First-principles data

Task: estimate the ωB97M-V/C-PCM//B3LYP-D4 result for Si-O bond breaking by H₃PO₄(aq) in SiO₂ modeled as a Si(OH)₃-OSiH₃ cluster (plus 3 explicit H2O, etchant conc. 1 M, proceeding associatively) (remark: this method missed its lab check).
Answer: Gibbs free energy of the reactant complex relative to the separated reactants at 25 °C 6.3 kJ/mol

Task: estimate the DFT (r2SCAN) result for an In atom (bonded to 6 O; 2.77 Å from the defect) at interstitial H (charge +1; as a hydroxyl; nearest metals In at 2.6 Å, Ga at 2.7 Å, In at 2.7 Å, In at 2.8 Å and In at 2.8 Å) in amorphous In-Ga-Zn oxide (In:Ga:Zn = 3:1:1) (remark: not checked against measurements; a learned potential made the glass; without the cell's charged background, about 0.2 eV higher per unit of positive charge; with the core hole its sign may differ).
Answer: ΔEB(In 1s, initial state) with respect to the pristine-film In average 0.52 eV and defect-induced initial-state shift in the In 1s binding energy of the same atom 0.14 eV

Task: estimate the HSE06 (relaxed in HSE06) result for an O vacancy in amorphous In-Ga-Sn-Zn oxide (In:Ga:Sn:Zn = 2:1:1:2) (sample size 22 (sites that can act as electron traps), Fermi level at EC) (remark: a learned potential made the glass; not checked against measurements).
Answer: proportion of sites with a stable charge of +2 91 % and proportion of sites with a stable charge of 0 9 %

Q: What does rev-vdW-DF2 give for CH3C adsorbed on Al/Cu-terminated η2-CuAl(001) (axes b < c < a)?
A: The Bader charge on the adsorbate (net) is -1.60 e, the Δφ on adsorption at 1.23 nm² per adsorbate is -0.07 eV and the top harmonic vibrational frequency of the adsorbed species is 2959 cm^-1.

Q: What does HSE06 ΔSCF on r2SCAN+rVV10 geometries give for a C atom (bonded to 3 H and N, and to Hf of the surface) of intact adsorbed ZrCp(NMe2)3 on bare (-111) surface of monoclinic HfO₂ (adsorption density 0.76 nm⁻²) (remark: its lab check passed, but had no case like this)?
A: The C 1s binding energy (referenced to the vacuum level of the adsorbate-free surface, calibrated to one measured line) is 291.01 eV.

Task: estimate the hybrid DFT (HSE06) result for the point defect Cr_La in hexagonal La₂O₃ (μ_tot(q = -1) = 4 μB, μ_tot(q = -2) = 5 μB, q = -1 in a metastable atomic configuration) (remark: one charge is never the lowest (negative U); the spin is unsure; such energies were too low in their lab check).
Answer: vertical excitation energy from the defect level to the CBM, initial charge state -2 2.43 eV

Task: estimate the r2SCAN with HSE06 band edges result for the point defect Arᵢ in zincblende ZnSe (F-43m, no. 216) (remark: the carriers may be the host's own; a lower state may be missing).
Answer: highest stable charge state 2 e and q_min (lowest stable charge state) 0.00 e

Task: estimate the LAK ΔSCF on r2SCAN geometries result for a Ga atom (neighbours O at 1.90, 1.91, 1.93 and 1.94 Å; H at 1.71 Å; nearest metal Ga at 2.84 Å; 1.71 Å from the defect) at an O vacancy with one H 2.9 Å away (charge -1; as H on metal; the missing O was bonded to 4 Ga; the metals nearest to the vacant site are Ga at 1.4 Å, Ga at 1.5 Å, Ga at 2.4 Å, Ga at 3.5 Å and Ga at 3.8 Å) in non-crystalline In-Ga oxide of metal composition In:Ga = 1:5 (remark: not checked against measurements; a learned potential made the glass; metals trap two of the electrons, and in HSE06 such forms are almost never as stable as charge +1; without the cell's charged background, about 0.2 eV higher per unit of positive charge).
Answer: Ga 2p core-level shift (CLS) from the mean Ga binding energy in the pristine film -0.17 eV

Q: What does DFT (r2SCAN) give for InSb (F-43m) (in shear on (111) along [1-10], other stresses relaxed) (remark: not checked against measurements)?
A: The γ_eng at τ_peak is 28 %.

Task: estimate the DD-r2SCAN result for the B_C–Mg_Si center in 4H-SiC (carbon and silicon sites both quasi-cubic, net magnetic moments of 2 and 1 μB for charge states +1 and 0 respectively, charge state 0 in a metastable configuration) (remark: one charge is never the lowest (negative U)).
Answer: generalised configuration coordinate offset ΔQ between the +1 and 0 charge states 1.02 amu^½ Å and largest shift in atomic position between the relaxed +1 and 0 charge states 0.09 Å

Q: What does TASK give for V_O + 2 H near the a-La₂O₃/a-HfO₂ interface (depth in a-HfO₂ = 0.5 Å, relative to interface 1) (remark: one site in one model; the glass itself may hold the carrier; the same calculation in HSE06 missed its lab check)?
A: The Et − Ev (0/-2), a-La₂O₃ is 3.87 eV.

Task: estimate the LAK on r2SCAN geometries result for a Ga atom (neighbours O at 1.87, 1.90, 1.93 and 2.06 Å; H at 1.75 Å; nearest metal In at 3.17 Å; 1.75 Å from the defect) at an O vacancy holding two H (charge +2; as one H on metal and a hydroxyl; the missing O was bonded to 1 In and 2 Ga; nearest metals Ga at 1.8 Å, Ga at 2.0 Å, In at 2.6 Å, In at 3.3 Å and In at 3.3 Å) in non-crystalline In-Ga oxide of metal composition In:Ga = 2:1 (remark: such values missed their lab check; a learned potential made the glass; includes a lasting rearrangement of the glass).
Answer: quadrupole interaction constant C_Q of the ⁷¹Ga nucleus 23.4 MHz and asymmetry parameter η of the electric field gradient tensor 0.64

Task: estimate the PBE0-D3(BJ)/SMD//B3LYP-D4 result for Sc–N bond scission in Sc(OH)F(H₂O)-NHSc(OH)₂(H₂O), a molecular model of ScN, via acidic hydrolysis with H₃O⁺ in water (extra explicit H2O: 3, etchant: 1 mol/L, reaction type: hydrolysis) (remark: this method missed its lab check; the change with temperature is unreliable; the metal has fewer neighbors than in many solids, so may react far more easily than its film; the metal may hold too few waters; ωB97M-V's barriers on metals are below measured ones; forms with a further bridge, which can be much lower, were left out).
Answer: log10 of the Eyring rate constant per bond (s⁻¹) at 80 °C and 1 M etchant 5.3 and log10 of the Eyring rate constant per bond (s⁻¹) at 160 °C and 1 M etchant 6.5

Task: estimate the HSE06 (partly with r2SCAN force constants) + T-matrix and Boltzmann transport result for the point defect Oᵢ in wurtzite InN (P6₃mc, no. 186) (charge state +1, 1 unpaired electron, free-carrier scattering neglected, directionally averaged) (remark: the same calculation in r2SCAN missed its lab check on dopants that give free carriers; the defect's scattering is probably a little low; leaves out scattering by the defect's spin or reorientation; from a small supercell, whose images affect the defect strongly; rough, as an atom is too loosely held to be harmonic).
Answer: lattice thermal conductivity (LTC) with 1 × 10^17 defects/cm^3 at T = 300 K 132 W m⁻¹ K⁻¹, phonon heat conductivity for 1 × 10¹⁸ defects per cubic centimetre at 300 K 130 W m⁻¹ K⁻¹, lattice thermal conductivity (LTC) with 1 × 10^19 defects/cm^3 at T = 300 K 115 W m⁻¹ K⁻¹, phonon thermal conductivity at 300 K and a defect density of 1 × 10²⁰ cm⁻³ 65.6 W m⁻¹ K⁻¹ and lattice thermal conductivity at 300 K for a defect concentration of 1 × 10²¹ cm⁻³ 24.8 W m⁻¹ K⁻¹

Q: What does harmonic transition-state theory on optB88-vdW//rev-vdW-DF2 give for the surface reaction cyclo[CCCHCHCHCH](ads) → cyclo[CCCCHCHCH](ads) + H(ads) on Rh(100) (remark: the same calculation in rev-vdW-DF2 missed its lab check on barriers)?
A: The log10 k_fwd (s⁻¹) at 200 °C is -2.2, the log10 k_fwd (s⁻¹) at 300 °C is 0.5, the log10 k_fwd (s⁻¹) at 400 °C is 2.5 and the base-10 logarithm of the per-site reverse rate constant in s⁻¹ at 300 °C and unit coverages is 9.4.

Q: What does r2SCAN+rVV10//rev-vdW-DF2 give for decomposition of surface-bound cyclo[CH(SiCl₃)CHCHCHCH] to surface cyclopentadienyl and surface SiCl₃ on Mo₅Si₃(110) terminated by Si (remark: the same calculation in rev-vdW-DF2 missed its lab check)?
A: The energy barrier for the surface reaction from the adsorbed initial state is 2.16 eV and the apparent activation energy relative to the gas-phase reactant is 0.33 eV.

Q: What does DFT (r2SCAN) give for a free-standing 1.02 nm diameter [010] nanowire of TiSi (Pnma) (20 atoms per repeat, as Ti10Si10) (remark: magnetic here, unlike the bulk, perhaps spuriously; another spin state competes)?
A: The electronic density of states at the Fermi energy, N(EF) is 0.275 states/(eV atom).

Task: estimate the LAK on r2SCAN geometries result for an O atom (bonded to 1 In and 3 Zn; 3.10 Å from the defect) at interstitial H (charge -1; as H on metal; nearest metals In at 1.8 Å, Zn at 1.8 Å, Zn at 2.8 Å, Zn at 2.9 Å and Zn at 3.0 Å) in amorphous In-Zn oxide (In:Zn = 1:5) (remark: such values missed their lab check; a learned potential made the glass; usually not the lowest form at this charge).
Answer: C_Q (e²qQ/h) of ¹⁷O -1.97 MHz

Q: What does HISS give for V_O near the interfaces of a ZrO₂/SiO₂ bilayer on Si(001) (a-ZrO₂, 3.7 Å from interface 3 = 2nd SiO₂/ZrO₂ interface, 3×Zr coordination) (remark: one site in one model; a metastable level in HSE06; the same calculation in HSE06 missed its lab check)?
A: The (+1/0) charge transition level above the Si VBM is 0.74 eV.

Q: What does harmonic transition-state theory on optB88-vdW//rev-vdW-DF2 give for the reaction Ru(PhEt)(chd)* → Ru(cyclo[C(CH2CH2)CHCHCHCHCH])(chd)* + H* on Ru(10-15) precovered with 1.2 PhEt per nm² (1.69 nm² cell, PhEt: ethylbenzene, chd: 1,3-cyclohexadiene) (remark: the same calculation in rev-vdW-DF2 missed its lab check on clean surfaces' barriers; may be too fast, as any rise to the separated fragments isn't counted)?
A: The log10 of the reactive sticking coefficient at 300 °C, neglecting site blocking by the layer is 0.0.

Task: estimate the TASK on r2SCAN geometries result for heavily doped InAs (F-43m) with 3.12% substitution of In by Hf ([Hf] = 5.6×10²⁰ cm⁻³) (periodically repeated neutral impurity, at the pure host's r2SCAN+rVV10 lattice constants, SOC not included) (remark: not checked against measurements; dopant states pin the Fermi level, so the carrier count is an estimate).
Answer: host-core-aligned shift of the valence band maximum (VBM) with doping -0.115 eV, valence-band-edge spectral weight after doping 92 %, VBM weight on Hf 2.3 %, VB edge exchange splitting (minority spin minus majority spin) 0.010 eV, CBM shift upon doping, with host-core alignment 0.066 eV and CBM spectral weight 97 %

Task: estimate the HISS result for an O vacancy near the interface of amorphous La2O3 on amorphous SiO2 (5.8 Å into the amorphous SiO2 from interface 2, at a site bonded to 2 Si) (remark: one site in one model; includes a wider rearrangement of the stack; not converged with the cell's size; an unsure charge correction; the same calculation in HSE06 missed its lab check).
Answer: Et − Ev (+2/0), a-La₂O₃ 3.49 eV

Task: estimate the optB88-vdW//rev-vdW-DF2 result for CH₃OH* → CH₃O* + H* on Mo(110) precovered with 8.9 Cl/nm² (surface cell area 1.12 nm²) (remark: the same calculation in rev-vdW-DF2 missed its lab check on clean surfaces' barriers; it binds differently on the clean surface).
Answer: transition-state destabilisation relative to the clean surface, both energies referenced to the gas (positive = less stable) 1.15 eV

Task: estimate the HSE06 ΔSCF on r2SCAN+rVV10 geometries result for a surface In atom (bonded to 3 P, and to N of the adsorbate; 0.3 Å below the adsorbate-free surface's top heavy atom) beside intact adsorbed SiMe3(NMe2) on bare InP(110) (coverage 0.68 per nm²) (remark: its lab check passed, but had no case like this).
Answer: In 3d5/2 core-level shift with respect to the substrate line 0.07 eV

Task: estimate the r2SCAN+rVV10 result for a Si atom (in H2ISi; bonded to 2 H and I, and to O of the surface) of reacted SiH2I2 (split into H2ISi (on O) and I (on In)) on clean bixbyite In₂O₃(111) surface (adsorption density 0.56 nm⁻²) (remark: other products may be lower).
Answer: Si–H bond length 1.47 Å, Si–I bond length 2.54 Å, adsorbate–surface Si–O bond length 1.62 Å and height above the topmost non-hydrogen atom of the adsorbate-free surface 1.7 Å

Q: What does r2SCAN on HSE06 geometries give for the B_Mg–Sc_Mg center in rocksalt MgO (charge +1, spin 1/2, about Cs symmetry, nucleus: Sc with 6 O at 2.04 to 2.19 Å, part of the defect, 3.45 Å from the atom with the most spin) (remark: transition-metal guests' couplings missed their lab check)?
A: The isotropic component of the ⁴⁵Sc hyperfine interaction is -2.97 MHz and the axial ⁴⁵Sc HFC parameter b (A∥ = A_iso + 2b) is 0.26 MHz.

Q: What does DFT (PBEsol) give for the band of the Si-O stretch of O bonded to Hf and Si (mixed with the Hf-O stretch of O bonded to Hf and Si; one mode per cell) at the reacting site before the step O-HfCl3* + HCOOH → O-HfCl2(O2CH)* + HCl (earlier: HfCl4 binds at O-H and loses Cl as HCl) on (101) surface of α-cristobalite SiO₂ with 4.9 Q³ silanols/nm² (cell area 1.6 nm²) (remark: not checked against measurements)?
A: The surface-normal component of the infrared intensity per cell is 370 km/mol.

Task: estimate the r2SCAN+rVV10 + harmonic transition-state theory on rescaled r2SCAN geometries and vibrations result for interstitial He (Heᵢ) diffusion in cubic CoSi (P2₁3, no. 198) (p(He) = 1 bar, dilute-solution approximation, compound formation neglected) (remark: not checked against measurements).
Answer: log₁₀ of the permeability Φ (atoms m⁻¹ s⁻¹) at 100 °C -70.8, log₁₀ of the permeability Φ (atoms m⁻¹ s⁻¹) at 400 °C -32.2 and log₁₀ of the permeability Φ (atoms m⁻¹ s⁻¹) at 800 °C -14.4

Q: What does r2SCAN ΔSCF give for a Ga atom (neighbours O at 1.81, 1.82, 1.87 and 1.90 Å; nearest metal Zn at 2.80 Å) in amorphous phase of In-Ga-Zn-O with 2:1:3 cation stoichiometry (pristine structure from quench run 5) (remark: not checked against measurements; a learned potential made the glass)?
A: The Ga 2p core-level shift (CLS) from the mean Ga binding energy in the pristine film is 0.20 eV.

Q: What does DFT (r2SCAN) give for an In atom (bonded to 5 O; 3.46 Å from the defect) at an O vacancy (charge +2; the missing O was bonded to 3 In and 1 Ga; nearest metals Ga at 2.0 Å, In at 2.3 Å, In at 2.4 Å, In at 2.9 Å and In at 3.5 Å) in amorphous phase of In-Ga-Zn-O with 10:1:1 cation stoichiometry (remark: such values missed their lab check, which had only other elements; a learned potential made the glass; includes a lasting rearrangement of the glass)?
A: The ¹¹⁵In nuclear quadrupole coupling constant (C_Q) is -210 MHz and the asymmetry parameter η of the electric field gradient tensor is 0.55.

Task: estimate the DD-RSH-CAM result for the point defect Ruᵢ in cubic ordered Ga₀.₇₅Al₀.₂₅P (P-43m, no. 215) (chemically ordered alloy) (remark: a lower state may be missing; this method missed its lab check on levels).
Answer: ZPL of the conduction-band-to-defect transition (initial charge state +1) 1.32 eV, reorganization energy for electron capture by the q = +1 defect 0.22 eV, mean phonon energy Eph for capture of an electron by the +1 charge state 31 meV, lower limit on the Huang–Rhys factor for electron capture by a center of charge +1 7.0, classical nonradiative multiphonon (NMP) barrier for electron capture in charge state +1 1.36 eV and PL peak position for radiative electron capture by the +1 charge state 1.10 eV

Q: What does DFT (r2SCAN) give for an O atom (bonded to 2 In and 1 Ga; 3.16 Å from the defect) at an O vacancy (charge +2; the missing O was bonded to 4 In; nearest metals In at 2.1 Å, In at 2.2 Å, In at 2.2 Å, In at 2.2 Å and Ga at 3.4 Å) in amorphous In-Ga oxide (In:Ga = 1:1) (remark: such values missed their lab check; a learned potential made the glass)?
A: The C_Q (e²qQ/h) of ¹⁷O is 5.36 MHz and the asymmetry parameter η of the electric field gradient tensor is 0.37.